Computed values

With DFT-r2SCAN, we obtain for a neutral Al-on-Y antisite (6-fold site) in Y3Al2 (P4/mbm) (30-atom cell) an electronic density of states near the Fermi level (within about 0.4 eV) of 0.999 states/eV per atom. With r2SCAN+SOC, we obtain for a scandium substitutional on zirconium (site 2 of 2) in MoN2Zr (R-3, #148) (1/12 substitution) an electronic density of states near the Fermi level (within about 0.4 eV) of 0.307 states/eV per atom. Calculations on a neutral Pt vacancy in CaPt4Si2 (P42/mnm) (28-atom cell) with DFT-HSE06 yield an electronic density of states near the Fermi level (within about 0.4 eV) of 0.294 states/eV per atom. Calculations on Gd substituting for Ta (site 2 of 2) in 6R-TaSe2 (R3m) (1 in 8) with rVV10+SOC yield an electronic density of states near the Fermi level (within about 0.4 eV) of 0.500 states/eV per atom, a total spin magnetic moment of the cell of 7.243 μ_B, a largest on-site spin moment of 6.743 μ_B and a largest magnitude of the atomic orbital moment μL of 0.023 μ_B. With rVV10, we obtain for an arsenic substitutional on sulfur (next to 1 Mo and 2 W) in MoS8SnW2 (Pmm2, #25) (1/16 substitution) an electronic density of states near the Fermi level (within about 0.4 eV) of 0.345 states/eV per atom. With DFT-r2SCAN, we obtain for CrHfCN (P3m1) an electronic density of states near the Fermi level (within about 0.4 eV) of 0.217 states/eV per atom, a near-EF spin polarization of 51.45 % and a largest on-site spin moment of 2.577 μ_B. With DFT-r2SCAN, we obtain for a neutral Ba vacancy (14-fold site) in Ba5Sb3 (P63/mcm) (32-atom cell) an electronic density of states near the Fermi level (within about 0.4 eV) of 0.337 states/eV per atom. With DFT-r2SCAN, we obtain for LiGe2As3 (Imm2) an electronic density of states near the Fermi level (within about 0.4 eV) of 0.070 states/eV per atom, a Hill shear modulus of 26.47 GPa, a VRH-averaged elastic modulus E of 67.28 GPa, a ν (Hill average) of 0.271, a longitudinal acoustic velocity (polycrystalline average) of 4.311 km s⁻¹ and a S-wave velocity of the polycrystalline material of 2.416 km s⁻¹. Calculations on In2ScZr9 (P4/mmm, #123) with DFT-PBEsol yield an electronic density of states near the Fermi level (within about 0.4 eV) of 1.108 states/eV per atom. Calculations on Ni substituting for Mn in MnCo2Ge (Fm-3m) (1 in 8) with DFT-PBEsol yield an electronic density of states near the Fermi level (within about 0.4 eV) of 0.479 states/eV per atom, a near-EF spin polarization of 22.58 %, a total spin magnetic moment of the cell of 38.79 μ_B and a largest on-site spin moment of 2.939 μ_B. With DFT-PBEsol, we obtain for Ca8Sb5Te (I-4, #82) an electronic density of states near the Fermi level (within about 0.4 eV) of 0.463 states/eV per atom. With optB88-vdW, we obtain for a neutral antimony monovacancy (3-fold site) in Sb3Se2 (R-3m, #166) (35-atom simulation cell) an electronic density of states near the Fermi level (within about 0.4 eV) of 0.425 states/eV per atom. Calculations on a nickel substitutional on tantalum in S2Ta (R-3m, #166) (1/8 substitution) with HSE06+D3(BJ) yield an electronic density of states near the Fermi level (within about 0.4 eV) of 0.277 states/eV per atom, a near-EF spin polarization of 2.01 %, a total spin magnetic moment of the cell of 2.024 μ_B and a largest on-site spin moment of 1.474 μ_B. With DFT-PBEsol, we obtain for a neutral interstitial hydrogen atom in Ba3Cr2O9Zr (P-3m1, #164) (30-atom simulation cell) an electronic density of states near the Fermi level (within about 0.4 eV) of 0.326 states/eV per atom, a near-EF spin polarization of 95.37 %, a total spin magnetic moment of the cell of 9 μ_B and a largest on-site spin moment of 1.851 μ_B. Calculations on MoTa3W2 (Cmmm, #65) with N12 yield an electronic density of states near the Fermi level (within about 0.4 eV) of 0.771 states/eV per atom. With DFT-HSE06, we obtain for a neutral Ga-on-Au antisite (8-fold site) in Au8Ga2Sb (P-1) (33-atom cell) an electronic density of states near the Fermi level (within about 0.4 eV) of 0.246 states/eV per atom. Calculations on Mg2Pd8Zn (Cmmm) with DFT-HSE06 yield an electronic density of states near the Fermi level (within about 0.4 eV) of 0.531 states/eV per atom. Calculations on a neutral tungsten monovacancy (site 1 of 2) in Co3Rh3W2 (P-6m2, #187) (24-atom simulation cell) with AM05 yield an electronic density of states near the Fermi level (within about 0.4 eV) of 1.165 states/eV per atom, a near-EF spin polarization of -5.76 %, a total spin magnetic moment of the cell of 2.856 μ_B and a largest on-site spin moment of 0.364 μ_B. With r2SCAN+SOC, we obtain for a titanium substitutional on hafnium (site 2 of 2) in C6Hf2Ta3V (P3m1, #156) (1/8 substitution) an electronic density of states near the Fermi level (within about 0.4 eV) of 0.278 states/eV per atom. With rev-vdW-DF2, we obtain for Nb substituting for Mo in A15 Mo3Pt (Pm-3n) (1 in 24) an electronic density of states near the Fermi level (within about 0.4 eV) of 1.011 states/eV per atom. With DFT-HSE06, we obtain for Ba2Pt5Au5 (Pmmm) an electronic density of states near the Fermi level (within about 0.4 eV) of 0.314 states/eV per atom. With DFT-HSE06, we obtain for As8AuCa4Mg2Pd5 (Amm2, #38) (close dopant pair) an electronic density of states near the Fermi level (within about 0.4 eV) of 0.299 states/eV per atom. With r2SCAN-L, we obtain for Ta substituting for Nb (next to 3 Nb, 1 Ru and 12 V) in Nb3V8Ru (R3m) (16.7% Ta) an electronic density of states near the Fermi level (within about 0.4 eV) of 0.869 states/eV per atom. With LAK, we obtain for a lead substitutional on palladium in GeNiPd (P4/nmm, #129) (1/8 substitution) an electronic density of states near the Fermi level (within about 0.4 eV) of 0.389 states/eV per atom.